Computed values

InHoO3 (Pnma, no. 62) by hybrid DFT (HSE06) (remark: 4f levels left out) -> calculated direct band gap 4.23 eV, calculated band gap with SOC 4.23 eV